Computed values

When InGaAsBi (Pmm2) ((100) biaxial strain, ε_∥ = +2.4%, ε_⊥ = 0) is calculated with PET-MAD-S 1.6 (machine-learned potential), the ΔE vs. the undeformed cell is 11.17 meV atom⁻¹ and the mean in-plane stress σ_∥ (positive = tensile) is 2.355 GPa.

We ran vdW-DF-C09 on BAlSb₂ (R3m) ((0001) biaxial strain, ε_∥ = +1%, ε_⊥ = 0) and found that its ΔE vs. the undeformed cell is 2.247 meV atom⁻¹ and its mean in-plane stress σ_∥ (positive = tensile) is 1.444 GPa.

When YSc₆AlN₈ (C2/m) (-0.8% [001] uniaxial strain) is calculated with DFT (PBE), the ΔE vs. the undeformed cell is 0.784 meV atom⁻¹ and the stress along the uniaxial loading direction (positive for tension) is -2.609 GPa.

We ran DFT (PBE) on CdTe ((111) biaxial strain, ε_∥ = +2%, ε_⊥ = 0) (remark: doubtful) and found that its ΔE vs. the undeformed cell is 6.378 meV atom⁻¹.